First-principles data

[r2SCAN+D3(BJ)] rhombohedral Sn3S4Se2 [R3, rhombohedral], two-dimensional structure, 1 ML (remark: doubtful): electron affinity = 5.05 eV
[LAK] RuSeTe [P21/c], (100) surface, 12.3 Å film: electron affinity = 3.87 eV
[r2SCAN+D3(BJ)-ATM] trigonal Cd3STe2 [P3m1, trigonal], (11-20) slab, slab thickness = 4.4 Å: electron affinity = 3.35 eV
[r2SCAN] monoclinic Cd2HgZn2S5 [Cm, monoclinic], (010) slab, slab thickness = 6.0 Å: electron affinity = 4.00 eV
[PBEsol] trigonal Ga2BP3 [P3m1, trigonal], (11-20) slab, slab thickness = 3.6 Å: electron affinity = 3.99 eV
[r2SCAN+D3(BJ)] monoclinic Pt4S2Se3Te3 [Cm, monoclinic], two-dimensional structure, 1 ML (remark: doubtful): electron affinity = 4.13 eV
[SCAN] orthorhombic PbCd3Se2Te2 [Amm2, orthorhombic], (010) slab, slab thickness = 15.1 Å: electron affinity = 3.76 eV
[mBEEF] monoclinic Hf2Se3Te [Pm, monoclinic], two-dimensional structure, 2 monolayers (remark: doubtful): electron affinity = 5.14 eV
[WC] orthorhombic HfTi2SiO8 [Imm2, orthorhombic], (010) slab, slab thickness = 9.7 Å: electron affinity = 5.83 eV
[LDA] orthorhombic Cs2IrOCl5 [Cmcm, orthorhombic], (001) slab, slab thickness = 17.3 Å: electron affinity = 5.25 eV
[r2SCAN+D3(BJ)] monoclinic SnPtS2Se2 [Cm, monoclinic], two-dimensional structure, 2 monolayers (remark: doubtful): electron affinity = 4.66 eV
[r2SCAN+rVV10] rhombohedral Mg2Zn3S4Te [R3m, rhombohedral], (11-20) slab, slab thickness = 7.9 Å: electron affinity = 3.32 eV
[LDA] cubic CsBH4 [F-43m, cubic], (001) slab, slab thickness = 14.4 Å: electron affinity = 1.36 eV
[HSE06@PBE] CuPt-ordered In2PAs [R3m, rhombohedral], (11-20) slab, slab thickness = 8.5 Å: electron affinity = 3.79 eV
[HSE06] monoclinic FeBi2F8 [C2/m, monoclinic], (010) slab, slab thickness = 7.3 Å: electron affinity = 2.93 eV
[PBEsol] monoclinic KNaRu2O6 [C2/c, monoclinic], (001) slab, slab thickness = 3.4 Å (remark: not the ground state; doubtful: the cells may be in different spin or electronic states, so their differences needn't come from the stated change): electron affinity = 3.54 eV
[PBEsol] Pb5SSe2Te2 [C2/m], (010) surface, 4.4 Å film: electron affinity = 3.39 eV
[HSE06] rhombohedral KBiTe2 [R-3m, rhombohedral], (11-20) slab, slab thickness = 4.5 Å: electron affinity = 2.62 eV
[TASK] orthorhombic BeCdSe2 [Pna21, orthorhombic], (100) slab, slab thickness = 6.7 Å: electron affinity = 2.81 eV
[sX-LDA] rhombohedral MgPbSe2 [R3m, rhombohedral], (11-20) slab, slab thickness = 10.0 Å: electron affinity = 3.30 eV
[r2SCAN] UO2F2 [R-3m], sheet, 2 layers: electron affinity = 6.40 eV
[r2SCAN] trigonal Rb2RhF6 [P-3m1, trigonal], (11-20) slab, slab thickness = 8.8 Å: electron affinity = 6.22 eV
[SOGGA] tetragonal MgAc2O4 [I4/mmm, tetragonal], (100) slab, slab thickness = 5.9 Å: electron affinity = 2.01 eV
[HSE06] tetragonal AlP [P42/mnm, tetragonal], (001) slab, slab thickness = 3.9 Å: electron affinity = 3.33 eV
[PBEsol] orthorhombic RbBeF3 [P212121, orthorhombic], (001) slab, slab thickness = 6.3 Å: electron affinity = 0.83 eV
[HISS] orthorhombic Cu2GeS3 [Cmc21, orthorhombic], (100) slab, slab thickness = 11.0 Å: electron affinity = 3.71 eV
[PBEsol] tetragonal In2Al3Sb5 [I-4m2, tetragonal], (100) slab, slab thickness = 4.5 Å: electron affinity = 3.94 eV
[LDA] orthorhombic BeZn2S3 [Imm2, orthorhombic], (010) slab, slab thickness = 5.5 Å: electron affinity = 3.59 eV
[PBEsol] triclinic Y3CuO6 [P-1, triclinic], (110) slab, slab thickness = 5.8 Å: electron affinity = 4.78 eV
[vdW-DF2] tetragonal BeZn3S4 [I-42m, tetragonal], (100) slab, slab thickness = 7.8 Å: electron affinity = 5.68 eV
[PBEsol] orthorhombic Rb3AuSn4 [Pmmn, orthorhombic], (100) slab, slab thickness = 10.6 Å: electron affinity = 2.94 eV
[HISS] orthorhombic La2SnO5 [Pbam, orthorhombic], (100) slab, slab thickness = 9.8 Å: electron affinity = 2.84 eV